tetragonal LaOCl, +4.5% isotropic strain within the (100) plane
functional: LAK
electron effective mass m*: 0.92 m₀

ordered Ge0.5Si0.5O2 (Cc, no. 9), +1.6% biaxial (001) strain at constant perpendicular cell length
functional: PBE
electron effective mass m*: 0.57 m₀

orthorhombic MgGeN2 (Pna21), -2% biaxial strain in the (001) plane
functional: r2SCAN+rVV10
electron effective mass m*: 0.27 m₀

InAl4Sb5 (R3m), at 2 GPa
functional: r2SCAN
remark: doubtful: two programs disagree under PBEsol
electron effective mass m*: 0.31 m₀